Simulation summary

Calculations on hydrogen interstitial (H_i) in a-In-Sn-Zn-O with In:Sn:Zn = 1:1:1 (charge state +1, H forms a hydroxyl on an O with one Zn (2.09 Å) and two In neighbours (2.16, 2.27 Å), nearest other O 1.81 Å from H) with r2SCAN meta-GGA (remark: a learned potential made the glass; this method's wavenumbers just missed their lab check) yield an O-H stretching frequency in the harmonic approximation of 3328 cm-1, an interatomic distance of the O–H bond of 0.986 Å and a Bader charge on H of 0.60 e.
Calculations on a-SnO2 with interstitial H (q = +1, H attached to an O that binds Sn at 2.08 Å and 2.09 Å, with the second-nearest O 1.77 Å from H) with r2SCAN meta-GGA (remark: a learned potential made the glass; this method's wavenumbers just missed their lab check) yield an O-H stretching frequency in the harmonic approximation of 3108 cm-1, an interatomic distance of the O–H bond of 0.998 Å and a Bader charge on H of 0.64 e.
Calculations on hydrogen interstitial (H_i) in a-In-Hf-Zn-O with In:Hf:Zn = 3:1:2 (q = +1, O–H group with O–Zn = 2.01, 2.02, 2.09 Å and H···O = 2.61 Å to the next O) with r2SCAN meta-GGA (remark: a learned potential made the glass; this method's wavenumbers just missed their lab check) yield an O-H stretching frequency in the harmonic approximation of 3693 cm-1, an interatomic distance of the O–H bond of 0.969 Å and a Bader charge on H of 0.58 e.
With r2SCAN meta-GGA, we obtain for H interstitial in amorphous In-Sb-O (In:Sb = 5:1) (q = +1, O–H group with O–In = 2.19, 2.26, 2.27 Å and H···O = 2.39 Å to the next O) (remark: a learned potential made the glass; this method's wavenumbers just missed their lab check) an O-H stretching frequency in the harmonic approximation of 3666 cm-1, an interatomic distance of the O–H bond of 0.971 Å and a Bader charge on H of 0.57 e.